First-principles data

[r2SCAN+rVV10] Fe3Pt (Pm-3n), (110) surface: E_vac − EF = 3.90 eV
[DFT (r2SCAN)] CoNiSi2 (P21/m), (001) surface, no spin: E_vac − EF = 4.63 eV
[r2SCAN+rVV10] cubic Ru2ScSb (#225), (110) slab: E_vac − EF = 4.11 eV
[DFT (r2SCAN)] ZrRhGe (F-43m), (100) surface: E_vac − EF = 3.70 eV
[DFT (r2SCAN)] Zr3NiSi3 (C2/m), (001) surface, no spin: E_vac − EF = 3.75 eV
[DFT (r2SCAN)] cubic Ag3Pt (#221), (221) slab: E_vac − EF = 4.56 eV
[DFT (r2SCAN)] monoclinic Ir2FeMg2 (#12), (001) slab: E_vac − EF = 3.66 eV
[DFT (r2SCAN)] monoclinic Ta10C9 (#12), (011) slab: E_vac − EF = 3.66 eV
[DFT (r2SCAN)] tetragonal Al2TiSi (#131), (112) slab: E_vac − EF = 4.22 eV
[DFT (r2SCAN)] La2Ru5Ga2 (R-3m), (0001) surface: E_vac − EF = 2.46 eV
[r2SCAN+rVV10] Y5GaTe5 (C2/m), (010) surface: E_vac − EF = 4.02 eV
[r2SCAN+rVV10] HfTaOs2 (Fm-3m), (111) surface: E_vac − EF = 3.51 eV
[DFT (r2SCAN)] orthorhombic InNi2Nd2 (#71), (013) slab, no spin: E_vac − EF = 3.24 eV
[DFT (r2SCAN)] trigonal Al2HgS3 (#164), (0001) slab: E_vac − EF = 7.63 eV
[DFT (r2SCAN)] cubic Sn2Ir (#225), (111) slab: E_vac − EF = 4.45 eV
[DFT (r2SCAN)] LiScPt2 (Fm-3m), (331) surface: E_vac − EF = 3.94 eV